DFT results

dissociative electron attachment to gas-phase Cr(CO)4(OH2) producing Cr(CO)3(OH2)⁻ and CO | B2GP-PLYP-D3(BJ)//ωB97X-D3(BJ) (remark: not checked against measurements; the double hybrid and the other functionals disagree; a ground state's spin is unsure; spin-contaminated) | thermochemical threshold energy at 0 K: 1.44 eV
amorphous gallium zinc oxide with an atomic Ga:Zn ratio of 1:2, O atom (bonded to 1 Ga and 2 Zn at 1.82 to 1.94 Å), defect-free, quenched sample 3 | r2SCAN (remark: such values missed their lab check; a learned potential made the glass) | quadrupole coupling C_Q of ¹⁷O: 3.28 MHz | field-gradient asymmetry η: 0.41
β-Si3N4 (space group P63/m), Hf on Si's site next to Mg on Si's site, charge -1, spin 1/2, about Cs symmetry, nucleus: N with 3 Si at 1.72 to 1.74 Å, 2.73 Å from the atom with the most spin, mean of 2 alike | PBEsol on HSE06 geometries | isotropic ¹⁴N hyperfine coupling a: 1.06 MHz | axial ¹⁴N hyperfine coupling b (A∥ = a + 2b): 1.39 MHz | quadrupole coupling eQVzz/h of ¹⁴N: -2.11 MHz | net spin on the atom (in its Voronoi cell): 0.023 electrons
reaction HfCp2Cl2* + SiI3* → HfCp2Cl* + SiClI3* on Si-terminated HfSi(210) (axes b < c < a) | optB88-vdW//rev-vdW-DF2 (remark: the same calculation in rev-vdW-DF2 missed its lab check; an adsorbate has partly split; only an estimate, as no saddle converged) | activation barrier from the separately adsorbed reactants: 1.63 eV